First-principles data

Compound, Space group, Case, Functional, Remark, Isotropic ¹³C hyperfine coupling constant [MHz], "Dipolar part of the ¹³C hyperfine interaction, (A∥ − A_iso)/2 [MHz]", Site spin magnetisation (Voronoi-cell integration) [electrons]
3C-CSi, F-43m, "Be on the Si site, 3C polytype, charge -1, spin 1/2, about C3v symmetry, nucleus: C with 3 Si at 1.86 Å, with the most spin", PBEsol on HSE06 geometries, -, 52.3, 40.9, 0.450
cubic diamond (C), -, "substitutional Co, charge -2, spin 3/2, about Td symmetry, nucleus: C with 4 C at 1.54 Å, 4.62 Å from the atom with the most spin, mean of 4 alike", DD-PBE0 on HSE06 geometries, -, 1.45, 0.15, 0.001
Si2N2O, Cmc21, "C on N's site next to C on N's site, charge 0, spin 1, about C1 symmetry, nucleus: C with 3 Si at 1.81 to 1.82 Å, part of the defect and with the most spin", DD-PBE0 on HSE06 geometries, -, 42.0, 33.2, 0.842
h-BN, -, "C on the B site next to C on the N site, at the measured lattice, charge -1, spin 1/2, about C2v symmetry, nucleus: C with 1 C at 1.40 Å and 2 N at 1.41 to 1.42 Å, part of the defect and with the most spin", DD-PBE0 on HSE06 geometries, -, 65.0, 52.9, 0.436
hafnium oxide HfO2, Pca21, "C on the O site next to C on the O site, charge +1, spin 1/2, on the O site with 4 Hf at a mean 2.18 Å and the O site with 4 Hf at a mean 2.18 Å, about C1 symmetry, nucleus: C with 1 C at 1.31 Å and 4 Hf at 2.26 to 2.86 Å, part of the defect, 1.31 Å from the atom with the most spin", DD-PBE0 on HSE06 geometries, the electron may be partly the host's own, -8.53, 22.4, 0.244
low quartz (O2Si), -, "C on the Si site next to Hf on the Si site, charge +1, spin 1/2, about C1 symmetry, nucleus: C with 3 O at 1.25 to 1.30 Å, part of the defect, 2.6 Å from the atom with the most spin", PBEsol on HSE06 geometries, -, -0.41, 0.95, 0.001